compound  space group  system  method  remark  result
potassium hexafluoroplatinate(V)  R-3m, #166  Sr_K defect, Sr doping level: 25%  LDA  -  density of states within about 0.4 eV of the Fermi level 0.860 states/eV per atom
Ca2Pd4InSb3  P-4m2, #115  -  BEEF-vdW  -  density of states within about 0.4 eV of the Fermi level 0.497 states/eV per atom
Ta3Te4  P63/m, #176  -  MACE-MPA-0 (machine-learned potential)  -  lowest optical phonon at the zone centre (negative if imaginary) 39.56 cm⁻¹
In8Sn3  C2/m, #12  -  HSE12  -  density of states within about 0.4 eV of the Fermi level 0.388 states/eV per atom
SnGe11Si4  P1  neutral Ge vacancy (site 11 of 11), 32-atom cell, from the pure elements  HSE06  doubtful: it includes the strain energy of another functional's geometry  formation energy 3.34 eV
SrRuRhP2(100) surface  I-4m2, #119  film 5.9 angstroms in thickness  r2SCAN  -  mean distance to the nearest neighbour 2.472 Å; distance between the film's outermost nuclei 4.130 Å; shortest distance between two atoms 2.244 Å
LaRuSn3(100) surface  I4mm, #107  film 7.1 angstroms in thickness  r²SCAN+SOC  -  surface energy 0.98 J/m2
Fe4Pt4Ni  I4/mmm, #139  -  MACE-MPA-0 (machine-learned potential)  -  bulk modulus 194 GPa
Pd2NiAu3Sn6(110) surface  C2/m, #12  film 8.1 angstroms in thickness  PBEsol  -  surface energy 1.01 J/m2
CeCoGe3  -  thin film exposing the (100) face, ~11 Å thick, outermost Ce replaced by Y  PBEsol  -  mean distance to the nearest neighbour 2.424 Å; height between the outermost atoms 8.801 Å; distance from a replaced site to the nearest atom of the rest of the film 2.880 Å
CdZnIn4O8  C2/m, #12  neutral Zn_i defect, 28-atom supercell, referenced to the pure elements  r²SCAN+D4  -  formation energy 1.96 eV
Ba8RhAu4  R-3m, #166  In_Au defect (site 1 of 2), 1 out of 8  r2SCAN  -  substitution energy 1.04 eV
YMoN3  Ama2  (100) surface, 7.4 Å film  HSE06  -  ionization energy 5.06 eV
LiBaSr3Bi3O12  R-3m, #166  -  PBEsol  doubtful: the cell and its end members may not have kept one structure  energy of mixing from LiBa4Bi3O12 and LiSr4Bi3O12 in the Im-3m structure 0.323 meV/atom
Ca3Ag8Ga  Cm  neutral Ag vacancy (site 2 of 4), 36-atom cell, from the pure elements  PBEsol  -  formation energy 1.05 eV
titanium dichloride  R3m, #160  ultrathin sheet, number of layers: 2  r²SCAN+rVV10  -  cleavage energy 0.29 J/m2
YAgW2O8  C2/m, #12  neutral V_W defect (4-fold site), 24-atom host supercell  r2SCAN  -  net spin moment of the cell 2 μB; largest spin moment on one atom 1.168 μB
LaCo2B2  I4/mmm  neutral La vacancy, 25-atom cell  PBEsol  -  density of states within about 0.4 eV of the Fermi level 0.422 states/eV per atom
La8Ir5Ni  I-4, #82  neutral V_Ir defect (site 1 of 2), 28-atom supercell, referenced to the pure elements  PET-OMAD-S (machine-learned potential)  -  formation energy 1.10 eV
zincblende indium nitride  -  Cl_N defect, 1 out of 16  HSE06  doubtful: it includes the strain energy of another functional's geometry  substitution energy 0.82 eV
Mg5AgSn4  P4/mmm  (110) surface, 9.4 Å film  r2SCAN  -  work function 3.84 eV
iron(II) selenate  Pmn21, #31  -  r2SCAN  not the ground state  volume 12.0 Å³/atom
Zn4S3Te  Amm2, #38  Bi_Te defect, 1 out of 4  r2SCAN  -  substitution energy 2.25 eV
ZrNi2Cu  I4/mmm, #139  neutral V_Zr defect, 32-atom supercell, referenced to the pure elements  SOGGA  doubtful: it includes the strain energy of another functional's geometry  formation energy 3.94 eV
K3Na3Nb8P5O35  R32, #155  -  PBEsol  -  density of states within about 0.4 eV of the Fermi level 0.152 states/eV per atom
Cs4CrTe4  I-42m, #121  -  PBEsol  -  formation energy -0.71 eV/atom
BaAl2Sn2  P4/nmm, #129  neutral Sn_Al defect (4-fold site), 30-atom host supercell  r2SCAN  -  mean outward shift of the defect site's first shell of neighbours 0.145 Å; largest shift of a host atom 0.157 Å
hexagonal GeSb4Te7  P-3m1  Na substituting for Sb (site 2 of 2), 1 in 16  HSE06  doubtful: it includes the strain energy of another functional's geometry  substitution energy -0.58 eV
strontium titanate  R-3c, #167  neutral V_O defect, 40-atom host supercell  r2SCAN  -  mean outward shift of the defect site's first shell of neighbours 0.068 Å; largest shift of a host atom 0.110 Å
RhAl2  I4/mmm, #139  -  BEEF-vdW  -  density of states within about 0.4 eV of the Fermi level 0.337 states/eV per atom
La2AlSi(100) surface  P21/m, #11  film 17.5 angstroms in thickness  r2SCAN  -  mean distance to the nearest neighbour 2.882 Å; distance between the film's outermost nuclei 15.71 Å; shortest distance between two atoms 2.569 Å
chalcopyrite GaAlAs2  I-42d  neutral Ga-on-Al antisite, 40-atom cell, from the pure elements  LDA  doubtful: it includes the strain energy of another functional's geometry  formation energy 0.34 eV